Simulation summary

a rearranged form of bare monoclinic ZrO2(001), after replacing 2.8 O per nm² by 2 Br each, 1.07 nm² cell by r2SCAN+rVV10 (remark: a rebuilt layer, which a real surface needn't reach; from a provisional projection) => mean Br-Zr ICOHP for added Br bonded to 2 Zr -2.82 eV, avg. Br-Zr bond order from ICOBI, added Br on 2 Zr 0.49